First-principles data

Task: estimate the DFT (PBEsol) result for RbCsSiBrI5 in #44 ((001) in-plane biaxial strain of +1.6%) (remark: doubtful: the gap is so narrow that the bands may be inverted).
Answer: harmonic mean of the directional hole effective masses 0.731 m0

Q: What does DFT (PBEsol) give for sillimanite (Al2SiO5) in Pnma (+1% uniaxial strain along [001])?
A: The harmonic mean of the directional hole effective masses is 2.391 m0, the E_strained − E_unstrained is 0.655 meV per atom and the σ (uniaxial, tension positive) is 2.244 GPa.

Task: estimate the DFT (PBEsol) result for AuNaC2N2 in #148 (under an applied pressure of 2.5 GPa) (remark: doubtful).
Answer: harmonic mean of the directional hole effective masses 0.173 m0

Task: estimate the PBE+U result for MgAgHBr2 in #10 (remark: doubtful).
Answer: harmonic mean of the directional hole effective masses 0.901 m0

Task: estimate the DFT (PBE) result for Pb2SSe in #11 (+2.4% strain along the [001] axis, no transverse cell relaxation).
Answer: harmonic mean of the directional hole effective masses 0.154 m0, E_strained − E_unstrained 3.611 meV per atom and σ (uniaxial, tension positive) 1.722 GPa

Task: estimate the DFT (PBEsol) result for M'-type TaYO4 (+3% (100) biaxial strain, out-of-plane dimension fixed).
Answer: harmonic mean of the directional hole effective masses 2.101 m0, E_strained − E_unstrained 20.45 meV per atom and mean in-plane normal stress in the tension-positive convention 8.511 GPa

Task: estimate the DFT-LDA result for Ga3InN4 in #6 (+2% strain along the [010] axis, no transverse cell relaxation).
Answer: harmonic mean of the directional hole effective masses 0.265 m0

Task: estimate the r2SCAN meta-GGA result for TiZr2HfS8 in #115.
Answer: harmonic mean of the directional hole effective masses 0.367 m0

Task: estimate the DFT (PBEsol) result for HfSiO4 in #4 (remark: doubtful).
Answer: harmonic mean of the directional hole effective masses 2.911 m0

Task: estimate the r2SCAN meta-GGA result for HfGeSi2O8 in #47 (under an applied pressure of 20 GPa).
Answer: harmonic mean of the directional hole effective masses 1.572 m0

Q: What does DFT (PBE) give for BaCaTi2O6 in P4/mmm (+2% uniaxial strain along [001]) (remark: doubtful)?
A: The harmonic mean of the directional hole effective masses is 1.242 m0.

Q: What does GFN1-xTB (tight binding) give for Mo3WS8 in #187 (+0.75% [11-20] uniaxial strain)?
A: The harmonic mean of the directional hole effective masses is 0.999 m0.